| Compound | Symmetry | System | Theory | Remark | Nb 3d core-level shift with respect to Nb_Zr in the +1 charge state [eV] | Initial-state contribution to the Nb 3d core-level shift relative to substitutional Nb on the Zr site in charge state +1 [eV] | Core-hole screening contribution to the Nb 3d binding-energy shift with respect to substitutional Nb_Zr with charge +1 [eV] |
|---|---|---|---|---|---|---|---|
| monoclinic zirconia | P2$_{1}$/c | F$_\text{i}$-Nb$_\text{Zr}$ associate, charge 0, atom: Nb with 7 O at 1.92 to 2.30 Å, part of the defect | r2SCAN ΔSCF | such values missed their lab check, which had only other elements | -0.29 | -0.31 | 0.02 |